DFT results

formula  system  functional  remark  result
4-layer WS2 with AbA CaC BcB CbC stacking  stacking sequence read from the bottom up, capital letters denote anions  r2SCAN+rVV10  -  spacing between the facing atomic planes of layers 1 and 2 (from the bottom) 3.129 Å; spacing between the facing atomic planes of layers 2 and 3 (from the bottom) 3.121 Å; spacing between the facing atomic planes of layers 3 and 4 (from the bottom) 3.137 Å
5-layer stack of MoS2 in AbA CaC AbA BcB CaC stacking  stacking sequence read from the bottom up, capital letters denote anions  r2SCAN+rVV10  -  spacing between the facing atomic planes of layers 1 and 2 (from the bottom) 3.103 Å; spacing between the facing atomic planes of layers 2 and 3 (from the bottom) 3.094 Å; spacing between the facing atomic planes of layers 3 and 4 (from the bottom) 3.093 Å; spacing between the facing atomic planes of layers 4 and 5 (from the bottom) 3.102 Å
a 5-layer stack of BN in Ab Ba Cb Ba Ab stacking  sites lettered from the bottom, anions in capitals  DFT (LDA)  not checked against measurements  spacing between the facing atomic planes of layers 1 and 2 (from the bottom) 3.253 Å; spacing between the facing atomic planes of layers 2 and 3 (from the bottom) 3.230 Å; spacing between the facing atomic planes of layers 3 and 4 (from the bottom) 3.230 Å; spacing between the facing atomic planes of layers 4 and 5 (from the bottom) 3.253 Å
AbA/BcB/AbA/BaB-stacked 4L WSe2  stacking sequence read from the bottom up, capital letters denote anions  r2SCAN+rVV10  -  spacing between the facing atomic planes of layers 1 and 2 (from the bottom) 3.277 Å; spacing between the facing atomic planes of layers 2 and 3 (from the bottom) 3.272 Å; spacing between the facing atomic planes of layers 3 and 4 (from the bottom) 3.264 Å
MoS2/WS2/WS2 van der Waals heterostructure (bottom/middle/top) in the AbA/CaC/AbA configuration  stacking written from the bottom layer up, anion sites capitalized, lattice mismatch fully accommodated by strain  DFT (LDA)  not checked against measurements  spacing between the facing atomic planes of layers 1 and 2 (from the bottom) 2.912 Å; spacing between the facing atomic planes of layers 2 and 3 (from the bottom) 2.941 Å
3-layer stack of WSi2N4 in AbBcBbA CaAbAaC AcCbCcA stacking  stacking sequence read from the bottom up, capital letters denote anions  r2SCAN+rVV10  -  spacing between the facing atomic planes of layers 1 and 2 (from the bottom) 2.994 Å; spacing between the facing atomic planes of layers 2 and 3 (from the bottom) 2.896 Å
3-layer stack of InSe in AbbA BccB AbbA stacking  stacking sequence read from the bottom up, capital letters denote anions  DFT (LDA)  not checked against measurements  spacing between the facing atomic planes of layers 1 and 2 (from the bottom) 2.871 Å; spacing between the facing atomic planes of layers 2 and 3 (from the bottom) 2.871 Å
stack of MoSe2, WSe2 and WSe2 (bottom to top) in AbA CaC BcB stacking  stacking written from the bottom layer up, anion sites capitalized, lattice mismatch fully accommodated by strain  DFT (LDA)  not checked against measurements  spacing between the facing atomic planes of layers 1 and 2 (from the bottom) 3.056 Å; spacing between the facing atomic planes of layers 2 and 3 (from the bottom) 3.083 Å